Computed values

SrBiCuS<sub>3</sub> (001) surface in No. 63; r2SCAN meta-GGA; E<sub>surf</sub> 0.34 J m⁻²
SmScSeS2 in Pna21, (100) surface; r2SCAN meta-GGA; E<sub>surf</sub> 0.76 J m⁻²
rhombohedral antimony tritelluride (0001) surface; r2SCAN+rVV10; E<sub>surf</sub> 0.17 J m⁻²
Pd5Tl3 in Pmma, (012) surface; r2SCAN meta-GGA; E<sub>surf</sub> 0.97 J m⁻²
TiV<sub>4</sub>WAg<sub>2</sub> (001) surface in No. 129; r2SCAN meta-GGA; E<sub>surf</sub> 1.04 J m⁻²
Mn5As4 in P-43m, (111) surface; r2SCAN meta-GGA; E<sub>surf</sub> 0.99 J m⁻²
WPd8 in I4/mmm, (411) surface; r2SCAN meta-GGA; E<sub>surf</sub> 1.83 J m⁻²
Ac<sub>3</sub>GeS<sub>2</sub> (001) surface in No. 71; r2SCAN meta-GGA; E<sub>surf</sub> 0.76 J m⁻²
Sr<sub>4</sub>LaAsSe<sub>4</sub> (110) surface in No. 87; r2SCAN+rVV10; E<sub>surf</sub> 0.68 J m⁻²
ZrPb<sub>2</sub> (0001) surface in No. 180; r2SCAN meta-GGA; E<sub>surf</sub> 0.99 J m⁻²
Tl<sub>2</sub>WO<sub>6</sub> (11-20) surface in No. 150; r2SCAN meta-GGA; E<sub>surf</sub> 0.80 J m⁻²
Cs<sub>4</sub>Li<sub>3</sub>TaAs<sub>4</sub> (001) surface in No. 121; r2SCAN+rVV10; E<sub>surf</sub> 0.18 J m⁻²
La<sub>4</sub>Si<sub>4</sub>O<sub>13</sub> (100) surface in No. 2; r2SCAN meta-GGA; E<sub>surf</sub> 0.74 J m⁻²
Ba<sub>5</sub>Ge<sub>3</sub>O (112) surface in No. 130; r2SCAN+rVV10; E<sub>surf</sub> 0.54 J m⁻²
indium sulfide bromide (11-26) surface in No. 160; r2SCAN+rVV10; E<sub>surf</sub> 0.45 J m⁻²
PbHf<sub>3</sub>N<sub>2</sub> (10-12) surface in No. 194; r2SCAN meta-GGA; E<sub>surf</sub> 1.35 J m⁻²
Ta2Co2AlSb in I-42d, (110) surface, no spin; r2SCAN+rVV10; E<sub>surf</sub> 2.77 J m⁻²
Mn5FeCo6 in Cmmm, (010) surface; r2SCAN meta-GGA; E<sub>surf</sub> 2.41 J m⁻²
dinickel boride (221) surface in No. 64, spin-paired calculation; r2SCAN meta-GGA; E<sub>surf</sub> 2.33 J m⁻²
Ta<sub>2</sub>Co<sub>3</sub>Ga (11-22) surface in No. 194; r2SCAN meta-GGA; E<sub>surf</sub> 2.61 J m⁻²
La<sub>4</sub>MgNi (110) surface in No. 216, spin-paired calculation; DFT (PBEsol); E<sub>surf</sub> 0.93 J m⁻²
Zr<sub>2</sub>Pt<sub>2</sub>N (01-12) surface in No. 164; r2SCAN meta-GGA; E<sub>surf</sub> 1.23 J m⁻²
AgHgVO<sub>4</sub> (111) surface in No. 43; r2SCAN meta-GGA (remark: may be polar); E<sub>surf</sub> 0.63 J m⁻²
Ti<sub>3</sub>Co<sub>2</sub>BeO (111) surface in No. 227; r2SCAN meta-GGA; E<sub>surf</sub> 2.22 J m⁻²